First-principles data

Calculations on Au₅Cu (space group #47) with HSE yield a volume of 16.7 Å³ per atom.